First-principles data

[DFT-r2SCAN] Zr4GeN2 (Cmcm), (023) surface: surface energy γ = 1.87 J/m²
[DFT-r2SCAN] CaSiTeO₆(11-24) slab (P6₃22): surface energy γ = 1.14 J/m²
[DFT-r2SCAN] Fe2Pt3Al (P21/m), (20-1) surface: surface energy γ = 1.75 J/m²
[r2SCAN+rVV10] BAsO3 (P-3), (10-11) surface (remark: perhaps lowered by a distortion): surface energy γ = 0.13 J/m²
[r2SCAN+rVV10] CsAl2SbTe2 (P-4m2), (001) surface (remark: may be polar): surface energy γ = 0.73 J/m²
[DFT-r2SCAN] BaBeGeO₄(10-11) slab (P6₃): surface energy γ = 1.20 J/m²
[DFT-r2SCAN] Ca₃Sc₈ThO₁₆(101) slab (Pm): surface energy γ = 1.34 J/m²
[DFT-r2SCAN] Tl₂Mg₁₂Zn₁₂Te₁₃Se₁₃(010) slab (P1): surface energy γ = 0.43 J/m²
[r2SCAN+U+rVV10] CuNO₃(11-26) slab (R-3c) (remark: may be polar): surface energy γ = 0.65 J/m²
[DFT-r2SCAN] PdW₂N₃(10-10) slab (P-6m2): surface energy γ = 2.44 J/m²
[DFT-r2SCAN] KNa₁₁Rh₆F₃₆(0001) slab (P3), another cut of the same face (remark: may be polar): surface energy γ = 0.21 J/m²
[DFT-r2SCAN] ScRhB₂(100) slab (Pnma): surface energy γ = 2.58 J/m²
[DFT-r2SCAN] Ba₂AlNbO₆(10-10) slab (P6₃/mmc): surface energy γ = 1.35 J/m²
[DFT-r2SCAN] CaLaAlGeO₆(01-15) slab (R3): surface energy γ = 1.35 J/m²
[DFT-r2SCAN] PtCuBe2 (P4/mmm), (111) surface: surface energy γ = 1.67 J/m²
[DFT-r2SCAN] Zr₃Ru₂OsB₃(100) slab (P2/m): surface energy γ = 3.02 J/m²